{"formula": "WSi2 (tungsten silicide)", "case": "[1-11] step on the (110) surface, unreconstructed single-height step, C11b lattice, vicinal (4 3 -1) slab with 13.7 Å terraces, edge termination ranked third in PBEsol energy at midway μ, least coordinated atom W (5 neighbours), off-stoichiometric, missing 1 Si atom per period", "xc": "LDA on rescaled PBEsol geometries", "remark": "the same calculation in r2SCAN+rVV10 missed its lab check", "step-edge formation energy per repeat (Δμ at the centre of the window between the elemental limits) [meV]": 1962, "formation energy per unit length of step edge (chemical potentials centered between the pure-element bounds) [meV/Å]": 435.7, "step formation energy per period in the W-rich limit (μ_W of pure W) [meV]": 1638, "step formation energy per period in the Si-rich limit (μ_Si of pure Si) [meV]": 2286}